{"compound": "gas-phase dissociative electron attachment e⁻ + NbF5(NCMe) → NbF4(NCMe) + F⁻", "system": "NCMe: acetonitrile", "method": "r2SCAN-D4//ωB97X-D3(BJ)", "remark": "not checked against measurements", "thermochemical threshold energy at 0 K [eV]": 2.22}
{"compound": "gas-phase dissociative ionization e⁻ + GeCl2(NMe2) → GeCl(NMe2)⁺ + Cl + 2 e⁻", "method": "CCSD(T)//ωB97X-D3(BJ)", "remark": "not checked against measurements", "thermochemical threshold energy at 0 K [eV]": 10.41}
{"compound": "gas-phase ion-pair formation e⁻ + Sn(Me-amd)2 → Sn(Me-amd)⁺ + Me-amd⁻ + e⁻", "system": "Me-amd: N,N'-dimethylacetamidinato", "method": "r2SCAN-D4//ωB97X-D3(BJ)", "remark": "not checked against measurements", "thermochemical threshold energy at 0 K [eV]": 7.13}
{"compound": "gas-phase dissociative ionization e⁻ + V(OH)(OEt)3 → V(OEt)3 + OH⁺ + 2 e⁻", "method": "ωB97M-V//ωB97X-D3(BJ)", "remark": "not checked against measurements", "thermochemical threshold energy at 0 K [eV]": 16.83}
{"compound": "the gas-phase dissociative electron attachment e⁻ + ScEt3 → ScEt2 + C2H5⁻", "method": "B2GP-PLYP-D3(BJ)//ωB97X-D3(BJ)", "remark": "not checked against measurements", "thermochemical threshold energy at 0 K [eV]": 3.24}
{"compound": "gas-phase dissociative electron attachment e⁻ + Co(EtCp)(OH) → Co(OH) + EtCp⁻", "method": "ωB97M-V//ωB97X-D3(BJ)", "remark": "not checked against measurements; spin-contaminated", "thermochemical threshold energy at 0 K [eV]": 1.76}
{"compound": "gas-phase dipolar dissociation e⁻ + Cr(C2H4)(CO)5 → Cr(C2H4)(CO)4⁻ + CO⁺ + e⁻", "method": "ωB97M-V//ωB97X-D3(BJ)", "remark": "not checked against measurements", "thermochemical threshold energy at 0 K [eV]": 14.13}
{"compound": "the gas-phase dissociative ionization e⁻ + AsH(NEt2)2 → AsH(NEt2) + NEt2⁺ (rearranged) + 2 e⁻", "method": "PBE0-D3(BJ)//ωB97X-D3(BJ)", "remark": "not checked against measurements", "thermochemical threshold energy at 0 K [eV]": 7.26}
{"compound": "gas-phase dissociative ionization e⁻ + GeMe2(tBu) → GeMe(tBu) + CH3⁺ + 2 e⁻", "method": "CCSD(T)//ωB97X-D3(BJ)", "remark": "not checked against measurements", "thermochemical threshold energy at 0 K [eV]": 11.95}
{"compound": "gas-phase dissociative electron attachment e⁻ + Mn(MeCp)(CO) → Mn(CO)⁻ + MeCp", "method": "CCSD(T)//ωB97X-D3(BJ)", "remark": "not checked against measurements; spin-contaminated", "thermochemical threshold energy at 0 K [eV]": 2.79}
{"compound": "gas-phase dissociative ionization InCl2(hmds) + e⁻ → InCl2 + hmds⁺ (rearranged) + 2 e⁻", "system": "hmds: bis(trimethylsilyl)amido", "method": "B2GP-PLYP-D3(BJ)//ωB97X-D3(BJ)", "remark": "not checked against measurements", "thermochemical threshold energy at 0 K [eV]": 9.02}
{"compound": "gas-phase dissociative ionization e⁻ + SeMe(NiPr2) → SeMe + NiPr2⁺ (rearranged) + 2 e⁻", "method": "PBE0-D3(BJ)//ωB97X-D3(BJ)", "remark": "not checked against measurements", "thermochemical threshold energy at 0 K [eV]": 6.54}
{"compound": "gas-phase dissociative ionization e⁻ + P(NEt2)2(OH) → P(NEt2)2⁺ + OH + 2 e⁻", "method": "r2SCAN-D4//ωB97X-D3(BJ)", "remark": "not checked against measurements", "thermochemical threshold energy at 0 K [eV]": 9.23}
{"compound": "gas-phase ion-pair formation e⁻ + MnCp(C2Me2)(CO) → MnCp(CO)⁻ + MeC≡CMe⁺ + e⁻", "system": "C2Me2: 2-butyne", "method": "B2GP-PLYP-D3(BJ)//ωB97X-D3(BJ)", "remark": "not checked against measurements; a ground state's spin is unsure; spin-contaminated", "thermochemical threshold energy at 0 K [eV]": 10.20}
{"compound": "gas-phase ion-pair formation e⁻ + GaCpMe2 → GaCpMe⁺ + CH3⁻ + e⁻", "method": "CCSD(T)//ωB97X-D3(BJ)", "remark": "not checked against measurements", "thermochemical threshold energy at 0 K [eV]": 8.45}
{"compound": "gas-phase ion-pair formation e⁻ + Cu(NMe2) → Cu⁻ + NMe2⁺ (rearranged) + e⁻", "method": "B2GP-PLYP-D3(BJ)//ωB97X-D3(BJ)", "remark": "not checked against measurements", "thermochemical threshold energy at 0 K [eV]": 6.59}